{"compound": "interstitial H in amorphous In-W oxide (In:W = 14:1)", "system": "156-atom sample no. 4", "method": "DD-PBE0 + transition-state theory with r2SCAN prefactors", "remark": "a learned potential made the glass; the activation energy is too high, to judge by measurements on In-Ga-Zn oxides", "Arrhenius E_a of defect diffusivity D, charge +1, 100–400 °C [eV]": 1.01, "lg(D_0 / cm² s⁻¹), charge state +1, Arrhenius fit over 100–400 °C": -2.5}